Simulation summary

Formula  Symmetry  System  Method  Remark  Result  measured
MnAg2  C2/m, #12  -  DFT (r2SCAN)  -  calculated band gap E_g 0.00 eV  -
MgSc2Se2Te2  C2, #5  -  DFT (r2SCAN)  -  K_0 22 GPa  -
Co8RuIr  P3m1, #156  -  SevenNet-0 (machine-learned potential)  -  G_Hill 56.26 GPa; VRH-averaged elastic modulus E 155.9 GPa; single-crystal elastic constant C11 347.9 GPa; single-crystal elastic constant C12 239.8 GPa; single-crystal elastic constant C13 138.4 GPa; single-crystal elastic constant C33 338.1 GPa  -
Ta5VAu2  P-4m2, #115  -  MS-B86bl  -  DOS within ~0.2 eV of E_F 0.993 states/eV per atom; spin polarisation in the vicinity of the Fermi level 18.64 %; largest local magnetic moment (spin contribution) 1.401 μ_B  -
CdPbBiSb  I212121  -  DFT-PBEsol  -  cell volume per atom 37.2 Å^3/atom  -
Hf2TaVCr8  P-4m2  -  DFT (r2SCAN)  -  crystallographic density D_x 10.07 g cm⁻³; mean nearest-neighbour (NN) spacing 2.573 Å; cell parameter a 4.894 Å; c 6.914 Å; average V-site bond length (16 nearest neighbors) 2.890 Å  -
CaSnN2  P4/nmm, #129  -  DFT (r2SCAN)  -  cell volume per atom 15.8 Å^3/atom  -
rock-salt ZnO  Fm-3m, #225  ε = -1.5% along [111], all other strain components zero  DFT-PBEsol  doubtful  direction-averaged hole mass m_h (harmonic mean) 0.741 m_0  unstrained ZnO (wurtzite, P63mc): hole mass 0.59 m_e
ZnSc2GeO6  P4/mmm, #123  keeping the ZnIn2GeO6 lattice  DFT-PBEsol  -  calculated band gap E_g 0.00 eV  -
ScGe3S6H3  R3m, #160  -  HSEsol  -  calculated band gap E_g 2.06 eV  -
TiSiC2  P-4m2, #115  -  vdW-DF2  -  cell volume per atom 12.4 Å^3/atom  -
L12 Fe3Ga  -  -  PBEsol+DMFT  -  largest paramagnetic-state d-shell local moment at long times 1.654 μ_B; largest instantaneous d-shell magnetic moment 2.257 μ_B  -
Be2Zn5S7  R3m, #160  -  hybrid DFT (HSE06)  -  calculated min. direct gap 3.701 eV; direction-averaged hole mass m_h (harmonic mean) 0.549 m_0  -
ordered CuBr0.5I0.5  -  2D sheet  HSEsol  doubtful  ionisation energy 6.00 eV  -
PbSn2ZnS4  P2/m, #10  -  DFT (r2SCAN)  -  crystallographic density D_x 5.750 g cm⁻³; mean nearest-neighbour (NN) spacing 2.728 Å; cell parameter a 6.866 Å; unit-cell edge length b 4.056 Å; c 6.998 Å; cell angle beta (conventional cell) 108.9 deg  -
RbFeCl3  Pm-3m  +0.75% uniaxial strain along [001]  DFT-PBEsol  doubtful: the average over energy may be far from the value at the Fermi level itself, and can even change the other way  DOS within ~0.4 eV of E_F 0.834 states/eV per atom  -